Simulation summary

Task: estimate the Boltzmann equation in r²SCAN+rVV10, with Cd's mass set to 65.4 result for chalcopyrite CdSnP₂ in I4̄2d (temperature: 300, mass of: Cd, mass: 65.4).
Answer: relative coherence contribution to the lattice thermal conductivity at 300 K (BTE, r2SCAN, one element's mass changed) 0.72 %, 4-phonon to total scattering rate ratio τ_4ph⁻¹/τ_tot⁻¹ for heat-carrying modes with one element's mass rescaled (phonon BTE, r2SCAN, 300 K) 21.9 %, κ-weighted median phonon MFP at 300 K with mass substitution on one element (Boltzmann transport, r2SCAN meta-GGA) 337.9 nm, BTE-calculated LTC along the a axis at 300 K using r2SCAN with one element assigned a different mass 22.97 W/m·K, κ_L along b at 300 K (r2SCAN, phonon BTE, modified mass for one element) 22.97 W/m·K and c-axis lattice thermal conductivity at 300 K from the Boltzmann transport equation in r2SCAN with the atomic mass of one element altered 24.45 W/m·K

Q: What does Boltzmann equation in r²SCAN, with O's mass set to 32.1 give for SrY2O4 in Pnma (temperature: 300, mass of: O, mass: 32.1)?
A: The relative coherence contribution to the lattice thermal conductivity at 300 K (BTE, r2SCAN, one element's mass changed) is 14.00 %, the 4-phonon to total scattering rate ratio τ_4ph⁻¹/τ_tot⁻¹ for heat-carrying modes with one element's mass rescaled (phonon BTE, r2SCAN, 300 K) is 13.0 %, the κ-weighted median phonon MFP at 300 K with mass substitution on one element (Boltzmann transport, r2SCAN meta-GGA) is 13.7 nm, the BTE-calculated LTC along the a axis at 300 K using r2SCAN with one element assigned a different mass is 2.60 W/m·K, the κ_L along b at 300 K (r2SCAN, phonon BTE, modified mass for one element) is 5.85 W/m·K and the c-axis lattice thermal conductivity at 300 K from the Boltzmann transport equation in r2SCAN with the atomic mass of one element altered is 2.46 W/m·K.

Task: estimate the Boltzmann equation in r²SCAN, with Cu's mass set to 27 result for CuAlTe₂ in I4̄2d (temperature: 300, mass of: Cu, mass: 27.0).
Answer: relative coherence contribution to the lattice thermal conductivity at 300 K (BTE, r2SCAN, one element's mass changed) 0.62 %, 4-phonon to total scattering rate ratio τ_4ph⁻¹/τ_tot⁻¹ for heat-carrying modes with one element's mass rescaled (phonon BTE, r2SCAN, 300 K) 21.3 %, κ-weighted median phonon MFP at 300 K with mass substitution on one element (Boltzmann transport, r2SCAN meta-GGA) 431.8 nm, BTE-calculated LTC along the a axis at 300 K using r2SCAN with one element assigned a different mass 26.15 W/m·K, κ_L along b at 300 K (r2SCAN, phonon BTE, modified mass for one element) 26.15 W/m·K and c-axis lattice thermal conductivity at 300 K from the Boltzmann transport equation in r2SCAN with the atomic mass of one element altered 25.00 W/m·K

Task: estimate the Boltzmann equation in r²SCAN, with S's mass set to 79 result for CuZn₂GaS₄ in I4̄2m (temperature: 300, grain: 20, mass of: S, mass: 79.0).
Answer: relative coherence contribution to the lattice thermal conductivity at 300 K (BTE, r2SCAN, one element's mass changed) 1.80 %, 4-phonon to total scattering rate ratio τ_4ph⁻¹/τ_tot⁻¹ for heat-carrying modes with one element's mass rescaled (phonon BTE, r2SCAN, 300 K) 10.7 %, κ-weighted median phonon MFP at 300 K with mass substitution on one element (Boltzmann transport, r2SCAN meta-GGA) 138.8 nm, BTE-calculated LTC along the a axis at 300 K using r2SCAN with one element assigned a different mass 11.20 W/m·K, κ_L along b at 300 K (r2SCAN, phonon BTE, modified mass for one element) 11.20 W/m·K and c-axis lattice thermal conductivity at 300 K from the Boltzmann transport equation in r2SCAN with the atomic mass of one element altered 12.04 W/m·K

Task: estimate the Boltzmann equation in r²SCAN+rVV10, with Ba's mass set to 85.5 result for BaGaGe₂As₃ in Pnma (temperature: 300, mass of: Ba, mass: 85.5).
Answer: relative coherence contribution to the lattice thermal conductivity at 300 K (BTE, r2SCAN, one element's mass changed) 4.00 %, 4-phonon to total scattering rate ratio τ_4ph⁻¹/τ_tot⁻¹ for heat-carrying modes with one element's mass rescaled (phonon BTE, r2SCAN, 300 K) 6.0 %, κ-weighted median phonon MFP at 300 K with mass substitution on one element (Boltzmann transport, r2SCAN meta-GGA) 30.2 nm, BTE-calculated LTC along the a axis at 300 K using r2SCAN with one element assigned a different mass 2.26 W/m·K, κ_L along b at 300 K (r2SCAN, phonon BTE, modified mass for one element) 6.02 W/m·K and c-axis lattice thermal conductivity at 300 K from the Boltzmann transport equation in r2SCAN with the atomic mass of one element altered 1.12 W/m·K

Q: What does Boltzmann equation in r²SCAN, with Cu's mass set to 197 give for 2H-YCuO2 in P63/mmc (temperature: 300, mass of: Cu, mass: 197.0)?
A: The relative coherence contribution to the lattice thermal conductivity at 300 K (BTE, r2SCAN, one element's mass changed) is 0.70 %, the 4-phonon to total scattering rate ratio τ_4ph⁻¹/τ_tot⁻¹ for heat-carrying modes with one element's mass rescaled (phonon BTE, r2SCAN, 300 K) is 9.5 %, the κ-weighted median phonon MFP at 300 K with mass substitution on one element (Boltzmann transport, r2SCAN meta-GGA) is 78.9 nm, the BTE-calculated LTC along the a axis at 300 K using r2SCAN with one element assigned a different mass is 14.69 W/m·K, the κ_L along b at 300 K (r2SCAN, phonon BTE, modified mass for one element) is 14.69 W/m·K and the c-axis lattice thermal conductivity at 300 K from the Boltzmann transport equation in r2SCAN with the atomic mass of one element altered is 21.62 W/m·K.

Q: What does Boltzmann equation in r²SCAN, with Zn's mass set to 24.3 give for Cd₂ZnS₃ in Cmc2₁ (temperature: 300, mass of: Zn, mass: 24.3)?
A: The relative coherence contribution to the lattice thermal conductivity at 300 K (BTE, r2SCAN, one element's mass changed) is 1.21 %, the 4-phonon to total scattering rate ratio τ_4ph⁻¹/τ_tot⁻¹ for heat-carrying modes with one element's mass rescaled (phonon BTE, r2SCAN, 300 K) is 17.4 %, the κ-weighted median phonon MFP at 300 K with mass substitution on one element (Boltzmann transport, r2SCAN meta-GGA) is 236.4 nm, the BTE-calculated LTC along the a axis at 300 K using r2SCAN with one element assigned a different mass is 6.27 W/m·K, the κ_L along b at 300 K (r2SCAN, phonon BTE, modified mass for one element) is 6.82 W/m·K and the c-axis lattice thermal conductivity at 300 K from the Boltzmann transport equation in r2SCAN with the atomic mass of one element altered is 7.38 W/m·K.

Q: What does Boltzmann equation in r²SCAN, with In's mass set to 36 give for hexagonal DyInO₃ (temperature: 300, mass of: In, mass: 36.0)?
A: The relative coherence contribution to the lattice thermal conductivity at 300 K (BTE, r2SCAN, one element's mass changed) is 5.18 %, the 4-phonon to total scattering rate ratio τ_4ph⁻¹/τ_tot⁻¹ for heat-carrying modes with one element's mass rescaled (phonon BTE, r2SCAN, 300 K) is 3.7 %, the κ-weighted median phonon MFP at 300 K with mass substitution on one element (Boltzmann transport, r2SCAN meta-GGA) is 127.0 nm, the BTE-calculated LTC along the a axis at 300 K using r2SCAN with one element assigned a different mass is 12.04 W/m·K, the κ_L along b at 300 K (r2SCAN, phonon BTE, modified mass for one element) is 12.04 W/m·K and the c-axis lattice thermal conductivity at 300 K from the Boltzmann transport equation in r2SCAN with the atomic mass of one element altered is 11.74 W/m·K.